formula  space group  case  theory  remark  result  experimental value
niobium(II) sulfide  P-6m2  -  DFT-r2SCAN  -  lattice constant a 3.298 Å; lattice constant c 3.312 Å; density 6.653 g/cm³; mean distance to the nearest neighbour 2.523 Å; shortest distance from Nb to another atom 2.523 Å  a = 3.32, c = 3.23 Å (WC type, S-poor, in equilibrium with Nb, X-ray powder diffraction)
Cd2Mg3O5  I4/mmm  +2.4% biaxial strain in the (100) plane  DFT-PBE  doubtful  hole mass (harmonic mean over directions) 0.678 m_e  -
Sn3GeO8  Pmmm  -  DFT-PBEsol  -  mean electron mass 0.18 electron masses  -
Nb2CN  P4/mmm  -  DFT-r2SCAN  -  volume 11.0 Å³ per atom  -
gupeiite (triiron silicide)  -  -  DFT-r2SCAN  -  net moment 1.53 μB per atom  saturation moment per atom = 1.27 μB (D0_3, 6.5 K, bulk, prepared at 800 C)
SnGe3O8  Cmmm  -  PBE+D3  -  calculated smallest direct gap 1.220 eV  -
TiTaSi4  Amm2  -  DFT-r2SCAN  -  density of states within about 0.2 eV of the Fermi level 0.414 states/eV per atom  -
LuCsS2  R-3m  -  revPBE+D3(BJ)  -  mean electron mass 0.44 electron masses  -
Cu8HfSrGe2  Cmmm  -0.8% biaxial strain in the (010) plane  DFT-PBEsol  -  longest distance from Sr to its first shell of neighbours 2.877 Å; strain normal to the (010) plane 0.700 %  -
cubic zinc telluride  -  -  DFT (LDA)  -  Poisson's ratio (Hill average) 0.294; longitudinal speed of sound in a polycrystal 3.928 km/s; transverse speed of sound in a polycrystal 2.120 km/s; elastic Debye temperature 233.8 K  Poisson's ratio = 0.3, longitudinal speed of sound = 3.8 km/s (298 K), Debye temperature = 226 K (sphalerite, 0 K)
hexagonal-diamond Ge  P63/mmc  +3% shear strain between [1-100] and [0001]  PET-OMAD-S (machine-learned potential)  -  lowest optical phonon at the zone centre (negative if imaginary) 54.90 cm⁻¹  -
Sn2GeSi2  R3m  -  DFT (LDA)  -  energy of formation 0.12 eV per atom  -
D023 TiAl3  I4/mmm  -  DFT-PBE  -  density of states within about 0.2 eV of the Fermi level 0.351 states/eV per atom; shear modulus (Hill average) 84.73 GPa; Young's modulus (Hill average) 200.7 GPa; elastic constant C11 210.5 GPa; elastic constant C12 67.19 GPa; elastic constant C13 47.32 GPa  TiAl3 (DO_22, I4/mmm): Young's modulus = 216 GPa (298 K); TiAl3 (tI8, I4/mmm): shear modulus = 93 GPa (polycrystal, average of single-crystal constants)
Zr2CS MAX phase  P63/mmc  -1.2% biaxial strain in the (11-20) plane  PW91  -  density of states within about 0.2 eV of the Fermi level 0.204 states/eV per atom  -
AgNaO2  C2/m  +4.5% shear strain between [010] and [100]  PET-OMat-S (machine-learned potential)  -  lowest optical phonon at the zone centre (negative if imaginary) 115.3 cm⁻¹  -
CSi7  Pmm2  -  DFT-r2SCAN  -  shear modulus (Hill average) 79.30 GPa; Young's modulus (Hill average) 191.5 GPa; Poisson's ratio (Hill average) 0.208; Vickers hardness (empirical estimate) 11.97 GPa; longitudinal speed of sound in a polycrystal 9.266 km/s; transverse speed of sound in a polycrystal 5.628 km/s  -